Simulation summary

When the Ir_B defect in h-boron nitride is calculated with HSE (remark: spin-orbit coupling matters here, and is left out; less sure for a partly filled d or f shell; the host's gap may be too narrow), the (0/1+) charge transition level above the VBM is 1.56 eV, the (0/1+) charge transition level below the CBM is 3.96 eV, the (1−/0) charge transition level above the VBM is 3.80 eV, the (1−/0) charge transition level below the CBM is 1.72 eV, the (2−/1−) charge transition level above the VBM is 4.42 eV and the (2−/1−) charge transition level below the CBM is 1.10 eV. When the Sn_Hf defect in monoclinic hafnium oxide (most favourable atomic arrangement for each defect charge) is calculated with DD-r²SCAN (remark: not checked against measurements), the (0/1+) charge transition level above the VBM is 0.64 eV, the ∂(ε(+1/0) − E_VBM)/∂P is -3 meV/GPa and the pressure coefficient of EC − ε(+1/0) is 11 meV/GPa. When the N_O defect in ferroelectric lithium tantalate is calculated with DD-RSH-CAM (remark: this method missed its lab check), the (1−/4+) charge transition level above the VBM is 3.09 eV and the (1−/4+) charge transition level below the CBM is 3.53 eV. When the N_Si defect in beta-silicon nitride (most favourable atomic arrangement for each defect charge) is calculated with r²SCAN (remark: not checked against measurements), the (0/1+) charge transition level above the VBM is 0.43 eV, the ∂(ε(+1/0) − E_VBM)/∂P is 32 meV/GPa and the pressure coefficient of EC − ε(+1/0) is -18 meV/GPa. We ran DD-r²SCAN on the H_i-V_N associate in wurtzite gallium nitride (spin magnetic moments of 1 and 0 μB in charge states +1 and 0, respectively) (remark: one charge is never the lowest (negative U)) and found that its (0/1+) charge transition level above the VBM is 2.34 eV and its (0/1+) charge transition level below the CBM is 1.35 eV. We ran HSE on a-InGaZnO (In:Ga:Zn = 1:1:4) with one O atom replaced by N (O site originally coordinated by four Zn atoms at 1.99, 2.03, 2.04 and 2.09 Å) (remark: a learned potential made the glass; not checked against measurements, and a related check on crystals missed; one site in one model) and found that its (1−/1+) charge transition level above the VBM is 1.38 eV. When a vacancy of Si in Si2N2O [Cmc21] (net spin 1 μB at charge -1 and 0 μB at charge -2, in a metastable form at charge -1) is calculated with HSE (remark: one charge is never the lowest (negative U)), the (2−/1−) charge transition level above the VBM is 2.19 eV and the (2−/1−) charge transition level below the CBM is 4.40 eV. When the Te_O defect in monoclinic zirconia (3-coordinate O site, mean O–Zr bond length 2.09 Å, spin-only moments 0 μB (charge +8) and 1 μB (charge +7)) is calculated with r²SCAN (remark: it has rearranged away from the named sites; one charge is never the lowest (negative U); an unsure charge correction; this method missed its lab check), the (7+/8+) charge transition level above the VBM is 0.90 eV and the (7+/8+) charge transition level below the CBM is 3.26 eV. When the V_Zr defect in monoclinic HZO (HfZrO4) [Pc, no. 7] (spin magnetic moments of 1 and 0 μB in charge states -1 and -2, respectively) is calculated with r²SCAN (remark: this method missed its lab check), the (2−/1−) charge transition level above the VBM is 1.07 eV and the (2−/1−) charge transition level below the CBM is 3.40 eV. We ran dielectric-dependent range-separated hybrid r²SCAN on N substituting for O in free-standing monolayer BiOCl (remark: one charge is never the lowest in HSE06 (negative U); such values missed their lab check) and found that its (1+/2+) charge transition level above the VBM is 1.95 eV, its (1+/2+) charge transition level below the CBM is 2.99 eV, its vacuum-referenced (+2/+1) charge transition level is -6.86 eV, its (0/1+) charge transition level above the VBM is 1.41 eV, its (0/1+) charge transition level below the CBM is 3.52 eV and its vacuum-referenced (+1/0) charge transition level is -7.39 eV. We ran DD-RSH-CAM + a hydrogenic model with r²SCAN's band mass on interstitial Mg in ZnInGaO4 [R3m] (remark: a lower state may be missing; the host's gap may be too wide; this method missed its lab check) and found that its (1+/2+) charge transition level above the VBM is 4.36 eV, its (1+/2+) charge transition level below the CBM is 0.11 eV, its (0/1+) charge transition level above the VBM is 4.44 eV and its (0/1+) charge transition level below the CBM is 0.03 eV. We ran r²SCAN+rVV10 on r²SCAN geometries on an extra Zn atom in amorphous CaMgSi2O6 (mean over cells' lowest sites) (remark: not checked against measurements; a learned potential made the glass) and found that its (0/2+) charge transition level above the VBM is 3.26 eV. When Ir on Al's site in α-Al2O3 [R-3c] (net spin 0 μB at charge 0 and 1 μB at charge -1) is calculated with DD-r²SCAN, the (1−/0) charge transition level above the VBM is 7.30 eV and the (1−/0) charge transition level below the CBM is 2.85 eV. When W on Se's site in free-standing monolayer WSSe (Janus 2H) is calculated with r²SCAN+rVV10 + spin-orbit coupling (remark: such values missed their lab check), the (1+/2+) charge transition level above the VBM is -0.80 eV, the (1+/2+) charge transition level below the CBM is 2.38 eV, the vacuum-referenced (+2/+1) charge transition level is -6.23 eV, the (0/1+) charge transition level above the VBM is 0.47 eV, the (0/1+) charge transition level below the CBM is 1.11 eV and the vacuum-referenced (+1/0) charge transition level is -4.96 eV. We ran HISS on the Mn_Ge defect in diamond-cubic germanium (spin magnetic moments of 3 and 4 μB in charge states 0 and -1, respectively) (remark: may be a broken-symmetry spin state; this method missed its lab check) and found that its (1−/0) charge transition level above the VBM is 0.23 eV and its (1−/0) charge transition level below the CBM is 0.83 eV. When Ge (Fd-3m) is measured, the defect level above the valence band is 0.16 eV (for Mn, 300 K, acceptor) and the defect level below the conduction band is 0.37 eV (for Mn, acceptor, Hall and photoconductivity). We ran DD-RSH-CAM on the Ti_i defect in B1 magnesium oxide (remark: a lower state may be missing; the guest may have taken a host atom's site; less sure for a partly filled d or f shell; the host's gap may be too wide; this method missed its lab check) and found that its (3+/4+) charge transition level above the VBM is 2.82 eV and its (3+/4+) charge transition level below the CBM is 5.71 eV.